Simulation summary

Fe5Ga (C2/m), FM spin arrangement; HSEsol; calculated band gap 0.00 eV
double perovskite NaBa2O6I; DD-RSH-CAM; calculated band gap 6.07 eV
TiRuPt2Si5 (P3m1), uniaxial strain ∥ [0001]: -0.75%; PBEsol; calculated band gap 0.00 eV
orthorhombic perovskite SrMoO3 (Imma), uniaxial strain ∥ [001]: +1.5%; OFR2; calculated band gap 0.00 eV
Pb5S2SeTe2 (C2/m); HSE06; calculated band gap 0.95 eV
TaRh (Pmma); TPSS; calculated band gap 0.00 eV [experiment: TaRh (phase not stated): band gap 0 eV (a metal, no gap)]
NiPd5Si3 (I-4m2), uniaxially strained by -1.5% along [100], zero transverse strain; HSEsol; calculated band gap 0.00 eV
GaB2P3 (Imm2); TASK; calculated band gap 0.87 eV
Hf4Se7Te (P3m1), -4.5% biaxial strain in (0001), no Poisson relaxation; HSE06+D3(BJ); calculated band gap 0.00 eV
ScAuPd4 (F-43m); HSE06; calculated band gap 0.00 eV
KTlInF7 (Amm2); HSE06; calculated band gap 4.65 eV
BaSrTiRuO6 (F-43m), uniaxial strain ∥ [111]: +4.5%; HSE06; calculated band gap 0.00 eV